First-principles data

ilmenite-type SnZnO₃ in #148 by r2SCANh, of the electrons alone, at long wavelengths => birefringence 0.069, refractive index 2.001
tetragonal Tl₃Sr₅ in #140 by r2SCAN => largest atomic moment 0.20 μB, magnetisation 0.00 T, size of the spin polarisation at Fermi level 0.00 %, lead of parallel spins over the best other order -16 meV per magnetic atom
(022̄1)-oriented trigonal Sr₂GeO₄ surface in #164 by r2SCAN (remark: may be polar) => surface energy 1.14 J/m2
NaAg2GaF6 in P21/c, (11-1) surface by r2SCAN => surface energy 0.52 J/m2
monoclinic P₄Se₅ in #4 by a fit to the RPA's screening (on r2SCAN's bands) => inverse range of the screening 1.19 Å⁻¹
orthorhombic CaV₂O₁₀P₂ in #43 by r2SCAN+U => formation energy -2.73 eV/atom
orthorhombic Mo₃Al₂O₁₂ by the Bethe-Salpeter equation (on r2SCAN's bands) => binding energy of the lowest singlet exciton by the Bethe-Salpeter equation 2.403 eV, separation of the lowest singlet from the first that isn't dark 304 meV
triclinic CaGeO₃ in #2 by r2SCAN => density 3.94 g/cm³, energy above competing phases 25 meV/atom, cohesive energy 5.38 eV/atom [expt.: density 3.75 g/cm³ (wollastonite type)]